First-principles data

| Formula | System | Theory | Remark | log₁₀ of the barrier-crossing rate (s⁻¹ per free site) from the gas phase at 250 °C and 1 Torr | log₁₀ of the barrier-crossing rate (s⁻¹ per free site) from the gas phase at 600 °C and 1 Torr | Common logarithm of the rate coefficient in s⁻¹ for crossing the barrier from the adsorbed state at 25 °C | Common logarithm of the rate coefficient in s⁻¹ for crossing the barrier from the adsorbed state at 250 °C | Common logarithm of the rate coefficient in s⁻¹ for crossing the barrier from the adsorbed state at 600 °C |
|---|---|---|---|---|---|---|---|---|
| α-cristobalite SiO2(101) with 4.9 single silanols per nm² | etch step (*NH)Si(CH3)3 + HCl(g) → *NH2 + SiCl(CH3)3(g) (HCl breaking the last Si-N back bond), 1.63 nm² cell | transition-state theory on HSE06-D3(BJ)//r²SCAN+rVV10 with a ωB97M-V cluster correction | r2SCAN+rVV10 missed its lab check on barriers; a higher saddle may lie on the way; the saddle covers only a later part of the step | -2.1 | -0.6 | -5.8 | 2.1 | 6.4 |